Calculations on the (110) surface of Ca2SiSe4 (Pnma) (ending in Se over Se) with r2SCAN+rVV10 yield a filled surface states above valence top of 1.57 eV, an empty surface states below conduction bottom of 0.31 eV and a tensile surface stress averaged over directions of 0.4 N/m.